First-principles data

According to r2SCAN, the CoNi₃Si₄ (010) surface [Pmc2₁] (film thickness 11.3 Å) has a vacuum work function of 4.3 eV. At the PBEsol level, MoCo₅Pt₆ [Immm] shows a polycrystalline longitudinal sound velocity of 5.167 km/s, a vt (polycrystal) of 2.857 km/s and a Debye temperature ΘD from the average sound velocity of 400.6 K. According to r2SCAN, the HfSn₂SiO₈ (001) surface [Immm] (film thickness 10.0 Å) has a VBM depth below vacuum of 7.0 eV. According to r2SCAN-L, Bi substituting for Pt in PtTeCl2 [P21/m] (1 in 8) has a total magnetization of the cell of 1 μB and a maximum spin magnetic moment on a single atom of 0.356 μB. According to r2SCAN+SOC, the HfZrBi (110) surface [I4mm] (film thickness 5.3 Å) (remark: doubtful: it includes the strain energy of another functional's geometry) has a surface formation energy of 1.0 J m⁻². According to N12, the Sc₄RuCo (100) surface [I422] (film thickness 9.4 Å) (remark: doubtful: it includes the strain energy of another functional's geometry) has a surface formation energy of 1.4 J m⁻². According to PBEsol, the ScMn₄P₂ (001) surface [P4₂/mnm] (film thickness 9.1 Å) (remark: doubtful) has a theoretical VBM–CBM gap of 0.0 eV. At the DD-RSH-CAM level, Br substituting for F (site 1 of 6) in MgScAg2F7 [Imm2] (1 in 28) shows a theoretical maximum gap around the Fermi energy of 6.521 eV and a theoretical occupied-unoccupied gap of 6.521 eV. According to r2SCAN, Hg substituting for In in Y5Ag2In [I4/mcm] (1 in 4) has a substitutional energy of 0.3 eV. At the vdW-DF-C09 level, the CaLa₂P (112̄0) surface [R3̄m] (film thickness 8.0 Å) shows a vacuum work function of 1.9 eV. According to r2SCAN, the NiCuAl (110) surface [I4mm] (film thickness 4.1 Å) has a ⟨dNN⟩ of 2.403 Å, a slab thickness between the outermost nuclei of 2.300 Å and a shortest nearest-neighbor distance of 2.401 Å. At the r2SCAN level, Mg₃Lu₃Ir₂Au [P6̄2m] shows a ρ of 10.82 g/cc, a ⟨dNN⟩ of 2.798 Å, a unit cell dimension a of 7.243 Å, a lattice parameter c of 3.983 Å and an average distance d_avg from Lu to the 11 nearest atoms of 3.114 Å. According to r2SCAN, the (110) surface of Y4RuPt3 [P4/mmm] (7.3 Å film) has a theoretical VBM–CBM gap of 0.0 eV. At the HSE06 level, a neutral Li-on-Na antisite in NaLiH2S2 [C2] (24-atom cell) shows a theoretical maximum gap around the Fermi energy of 4.526 eV and a theoretical occupied-unoccupied gap of 4.526 eV. At the PBEsol level, the Ti₃InN (010) surface [C2/m] (film thickness 8.3 Å) shows a surface formation energy of 1.8 J m⁻². At the PBEsol level, the point defect C_N (site 2 of 8) in ordered In₀.₁₂₅Al₀.₈₇₅N [Pm] (substitution level 1/16) shows a substitutional energy of 4.6 eV.